First-principles data

Q: What does rev-vdW-DF2 give for Br substituting for one Al atom at a depth of 1.1 Å in Al-terminated Al3Ti(110) (relaxed Br position: off-site)?
A: The Br height above the topmost atoms of the clean surface is 0.32 Å, the Br off-centering distance is 1.43 Å, the shortest Br–Al distance is 2.82 Å, the shortest Br–Ti distance is 2.97 Å, the q_Bader(Br) is -0.86 e and the maximum host-atom displacement Δr_max is 0.29 Å.

Task: estimate the HSE06 on r²SCAN+rVV10 geometries result for a free-standing (-111) film of 2 cation layers cut from monoclinic (P21/c) ZrO2 (with 4 H2O taken up on each face per 44 Å² cell) (remark: not checked against measurements).
Answer: E − E_ref (ref.: bulk monoclinic P21/c with isolated H2O at 0 K) -207.4 meV per cation

Q: What does DFT-r2SCAN give for Al on Ga's site next to interstitial H in beta-Ga2O3 in C2/m (charge +1, at a 6-fold site of Ga, Cs symmetry, local vibrational mode: the 2nd highest of 2, a bend or wag of H across its bond to O)?
A: The KE(defect H)/KE(mode) is 0.93 and the squared amplitude of the normalised mass-weighted eigenvector on one O atom at a distance of 0.97 Å from the defect H is 0.05.

Q: What does DFT-r2SCAN give for an O atom (bonded to 2 In and 1 Ga; to 3 In and 1 Ga without the defect; 2.85 Å from the defect) at an O vacancy (charge 0; the missing O was bonded to 2 In and 1 Ga; nearest metals Ga at 1.6 Å, In at 2.0 Å, In at 2.2 Å, Ga at 3.0 Å and In at 3.5 Å) in amorphous indium-gallium oxide (3:1 In:Ga) (remark: such values missed their lab check; a learned potential made the glass)?
A: The oxygen-17 quadrupolar coupling C_Q is 3.42 MHz and the EFG asymmetry parameter η is 0.34.

Task: estimate the PBEsol + Boltzmann transport result for fcc Rh(111) substrate with a thin melt-and-quench Rh2O3 coating (45 atoms/nm² layer, averaged over 2 samples, 100 Å² surface cell) (remark: the same calculation in r2SCAN missed its lab check; a learned potential made the layer).
Answer: fraction of drift momentum lost in surface scattering, 1 - p (0 if specular) 0.873 and slope of film resistivity versus inverse thickness per surface, thick-film limit 4.56 μΩ cm nm

Q: What does DFT-r2SCAN give for 4H-SiC (P63mc) with P on 2.78% of the C sites (1.3×10²¹ cm⁻³) (periodic array of neutral dopants, site beside 4 Si (hexagonal), at the undoped r2SCAN lattice, site symmetry 3m, no spin-orbit coupling) (remark: the same calculation in HSE06 missed its lab check; another form is close in energy, and other methods may prefer it)?
A: The Fermi energy measured from the top of the valence band is 2.816 eV, the m*_e,opt is 0.450 m_0 and the ω_p (unscreened) is 2.03 eV.

Q: What does rev-vdW-DF2//r²SCAN+rVV10 give for the reaction Co* + 2 Cl* + CH3OH(g) → Co vacancy + CoCl(OCH3)(g) + HCl(g) at a top Co atom (originally bonded to 5 Cl) on CoCl2(10-14) (1.49 nm² cell) (remark: r2SCAN+rVV10 missed its lab check on which materials etch)?
A: The net reaction energy per atom removed is 2.63 eV.

Task: estimate the LAK on r²SCAN geometries result for an O atom (bonded to 4 In; 3.79 Å from the defect) at interstitial H (charge +1; as a hydroxyl; nearest metals In at 2.6 Å, Zn at 2.7 Å, In at 2.8 Å, Ga at 3.0 Å and In at 3.1 Å) in amorphous InGaZnO4 with a low mass density of 5.53 g cm⁻³ (remark: such values missed their lab check; a learned potential made the glass).
Answer: oxygen-17 quadrupolar coupling C_Q 1.49 MHz

Q: What does r²SCAN+rVV10//rev-vdW-DF2 give for chlorine transfer from adsorbed SiClI2 to the Si-terminated TiSi(210) surface (b < c < a setting) to form adsorbed SiI2 (remark: the same calculation in rev-vdW-DF2 missed its lab check; only an estimate, as no saddle converged)?
A: The E_TS − E_IS, with the adsorbed reactant as initial state is 0.23 eV.

Q: What does HSE06-D3(BJ)//r²SCAN+rVV10 give for the reaction N-H* + HfCl4 → N-HfCl3* + HCl on NH2-terminated α-cristobalite SiO2(101) (4.9 NH2/nm²) (1.63 nm² supercell) (remark: not checked against measurements; the slab has a lower form; the surface is metastable, as it has a lower form)?
A: The energy change of reaction from isolated reactants to adsorbed products is -0.69 eV, the reaction energy to the fully separated products, referenced to the separated reactants is -0.38 eV and the energy required to desorb the gaseous product is 0.32 eV.

Q: What does r²SCAN+rVV10 give for TaCl5 on unpassivated, bare Ru(0001) (molecular adsorption, coverage 0.99 nm⁻²)?
A: The deformation energy of the substrate is 0.33 eV, the energy cost of distorting the adsorbate from its free geometry to its adsorbed geometry is 2.61 eV, the ΔE_int of the deformed adsorbate and slab is -7.01 eV, the nonlocal dispersion component of E_ads is -0.97 eV, the adsorption ΔZPE is 0.01 eV and the highest harmonic wavenumber of the adsorbate is 337 cm^-1.

Q: What does DFT-PBEsol give for polar orthorhombic HfO2 (space group Pca2₁) ((001) film, ε_biax = +3%, homogeneous ferroelectric switching, layer-swapping path (polar to spacer, spacer to polar)) (remark: not checked against measurements)?
A: The polarization switching barrier is 51.0 meV per formula unit and the half the switched polarization along c is 42.1 μC/cm².

Task: estimate the DFT-HSE06 result for wurtzite AlN co-doped with Mg (12.5% of cation sites) and Sn (12.5% of cation sites) (fully relaxed, single Al36Mg6Sn6N48 SQS).
Answer: static dielectric tensor component ε_11 = ε_22 at constant strain (3 ∥ c) 8.37 and static dielectric constant along c at fixed strain 10.02

Q: What does ωB97M-V/SMD//B3LYP-D4 give for the aqueous cleavage of the Ge-O bond of GeH2(GeH3)-OH (a cluster model of germanium) by HF with H3O⁺ (3 more waters included explicitly, 1 mol dm⁻³ etchant with its components already associated, proceeds associatively) (remark: this method missed its lab check; in ωB97M-V/SMD it lies below a neighboring minimum, so is no barrier from that side)?
A: The relative Gibbs energy of TS1 (Ge-F bond forming and H transfer, 25 °C, separated reactants taken as zero) is 8.6 kJ mol⁻¹.

Task: estimate the r²SCAN+rVV10//rev-vdW-DF2 result for the reaction CH2CH* + O* → CH2C* + OH* on Pt(111) (remark: not checked against measurements).
Answer: energy of reaction with all species adsorbed separately -0.27 eV

Q: What does transition-state theory on rev-vdW-DF2//r²SCAN+rVV10 give for Mo(CO)6 adsorbed on a full inhibitor layer of 1,3-dimethylimidazol-2-ylidene (bound by IMe → C5H7N2* + ½ H2; 2.6 per nm²) on bare Mo(110) (1.54 nm² cell) (remark: not checked against measurements; the adsorbed precursor has a lower state, perhaps behind a barrier; with estimated vibrations)?
A: The log10 of the molecular desorption rate constant in s⁻¹ at 150 °C is 12.3.

Task: estimate the r²SCAN+rVV10 result for the reaction Br* + H* → HBr(g) (recombinative desorption) at two bonded surface atoms (Si-Br and Ge-H) on otherwise H-covered Si(110) (1.25 nm² cell) (remark: not checked against measurements).
Answer: overall reaction energy, products separated 2.74 eV, reaction energy to the adsorbed products, before desorption 2.39 eV and energy of desorption of the gaseous product 0.35 eV

Q: What does DFT-r2SCAN give for interstitial Ni in tetragonal BaTiO3 in P4mm (remark: the perfect host is probably unstable at 0 K)?
A: The Bader charge on Ni for defect charge state q = +4 is 1.26 e, the Bader charge on Ni for defect charge state q = +3 is 1.20 e and the Bader charge on Ni for defect charge state q = +2 is 0.96 e.

Q: What does r²SCAN ΔSCF give for an In atom (with a share of the trapped electrons; neighbours O at 2.14, 2.18, 2.26 and 2.56 Å; nearest metal Ga at 2.63 Å; 1.39 Å from the defect) at an O vacancy (charge 0; the missing O was bonded to 1 In and 2 Ga; nearest metals In at 1.4 Å, Ga at 2.0 Å, Ga at 2.5 Å, Zn at 3.5 Å and Ga at 3.5 Å) in amorphous phase of In-Ga-Zn-O with 2:3:1 cation stoichiometry (remark: not checked against measurements; a learned potential made the glass)?
A: The core-electron binding energy shift ΔCEBE of In 3d from the In mean in the defect-free film is -0.58 eV.

Task: estimate the r²SCAN+rVV10 result for the band of the Si-H stretch of SiH bonded to Cl and two Si (one mode per cell) at the reacting site before the step Cl* + H* → HCl(g) (with one atom from each of two neighbouring top atoms that aren't dimerised (SiH-Cl and GeH-H); each site atom also has an outer H) on otherwise H-terminated Si(001)-2×1 (cell area 2.4 nm²).
Answer: harmonic vibrational frequency 2164 cm^-1, Morse estimate of the anharmonic vibrational wave number 2082 cm^-1 and harmonic wavenumber ν̃ of the deuterated analogue (D instead of H) 1555 cm^-1

Q: What does DFT-HSE06 give for Ti on Mo's site beside O on S's site in free-standing monolayer 2H-MoS2 (remark: such values missed their lab check)?
A: The (−2/−1) CTL above the VBM is 1.98 eV, the (−2/−1) CTL below the CBM is 0.24 eV and the CTL (-1/-2) w.r.t. vacuum is -4.39 eV.

Task: estimate the harmonic transition-state theory on rev-vdW-DF2 result for the reaction TiNF3* → TiNF2* + F* on N/Ti-terminated TiN(100) (remark: this method missed its lab check on barriers).
Answer: log10 of the forward rate constant in s⁻¹ at 200 °C -1.8, log10 of the forward rate constant in s⁻¹ at 300 °C 0.9, log10 of the forward rate constant in s⁻¹ at 400 °C 2.7 and log10 of the reverse rate coefficient in s⁻¹ per surface site at 300 °C, for unit coverages of the reacting species 5.5

Q: What does RPBE give for In at the Σ13 (320)[001] symmetric tilt grain boundary in fcc Cu (one impurity atom per 0.69 nm²) (remark: only its sign in r2SCAN was checked against measurements)?
A: The free-surface minus interface segregation energy per solute atom (Rice-Wang, negative = embrittling), with the most stable site on either fracture surface is -0.30 eV.

Q: What does PBEsol on r²SCAN+rVV10 geometries give for a free-standing (100) film of 8 cation layers cut from anatase (I41/amd) TiO2 (2×1 cell, with 7 H2O taken up on each face per 72 Å² cell) (remark: the same calculation in r2SCAN+rVV10 missed its lab check)?
A: The surface energy (mean of both faces, relative to the crystal and free H2O at 0 K) is -0.65 J m⁻² and the E_ads per H2O on the clean slab (negative if exothermic) is -0.861 eV.

Q: What does r²SCAN on r²SCAN+rVV10 geometries give for an F atom (bonded to Ta; one of 3 alike) of intact adsorbed TaF5 on clean Rh(111) (at a coverage of 1.01/nm²)?
A: The ground-state q_Bader(F) is -0.65 e, the QTAIM charge of F in the presence of the core hole, including the hole's charge is 0.02 e, the number of electrons gained by the adsorbate on core-hole formation from Bader analysis, which overestimates the charge transfer is 0.53 and the peak-to-peak variation of the initial-state fluorine 1s shift among like atoms is 0.30 eV.

Q: What does r²SCAN-D4/SMD//B3LYP-D4 give for Si–N scission by HF(aq) at Si(OH)2-NH in cyclo-Si(OH)2NH(SiH2NH)3 (Si3N4 cluster model) (3 additional explicit water molecules, 1 M etchant, associative mechanism) (remark: this method missed its lab check; ωB97M-V's Si-N barriers are far below those from measured etch rates)?
A: The ΔG‡(25 °C, largest rise from reactants or any earlier minimum) is 42.0 kJ mol⁻¹ and the base-10 logarithm of the per-bond Eyring rate in s⁻¹ at 25 °C and an etchant concentration of 1 mol L⁻¹ is 5.4.

Q: What does DFT-PBEsol give for wurtzite Al0.83Sc0.17N with charge-compensating vacancies on 2.08% of cation sites and 2.08% of N sites (fully relaxed, one Al39Sc8N47 SQS, uniform switching through the layered hexagonal (P6_3/mmc) structure)?
A: The half the switched polarization along c is 114.0 μC/cm².

Task: estimate the ωB97M-V//ωB97X-D3(BJ) result for the gas-phase dissociation Mo(allyl)(CO)2⁺ → Mo(CO)2⁺ + allyl (remark: not checked against measurements; far from the other functionals).
Answer: energy change on dissociation at 0 K 3.01 eV

Task: estimate the rev-vdW-DF2 result for the reaction CHNC(CH3)NC* + O* → CNC(CH3)NC* + OH* on the Ni(111) surface.
Answer: transition-state C–H bond length for the bond being broken 1.38 Å, TS H···O distance (bond formation) 1.41 Å, ν_imag of the transition state (magnitude, slab frozen) 1351 cm^-1, net QTAIM charge on the adsorbate in the transition state -1.39 e and ΔE_ZPE‡ for the forward reaction -0.18 eV

Task: estimate the optB88-vdW//rev-vdW-DF2 result for the surface reaction CH3C(a) → CH3(a) + C(a) over Al-terminated CuAl2(001) (θ phase) (remark: the same calculation in rev-vdW-DF2 missed its lab check).
Answer: E_TS − E_IS, with the adsorbed reactant as initial state 1.96 eV

Q: What does B2GP-PLYP-D3(BJ)//ωB97X-D3(BJ) give for the gas-phase dissociative ionization e⁻ + Ge(OH) → Ge + OH⁺ + 2 e⁻ (remark: not checked against measurements; an atom's spin-orbit lowering may be too small)?
A: The minimum energy thermochemically required for the reaction at 0 K is 17.16 eV.

Task: estimate the harmonic transition-state theory on r²SCAN+rVV10//rev-vdW-DF2 result for the reaction COOH* → CO2* + H* on Si-terminated C49-TiSi2(021) (axes a < c < b) (remark: the same calculation in rev-vdW-DF2 missed its lab check on barriers).
Answer: log10 of the forward rate constant in s⁻¹ at 200 °C 5.6, log10 of the forward rate constant in s⁻¹ at 300 °C 6.8, log10 of the forward rate constant in s⁻¹ at 400 °C 7.6 and log10 of the reverse rate coefficient in s⁻¹ per surface site at 300 °C, for unit coverages of the reacting species 4.5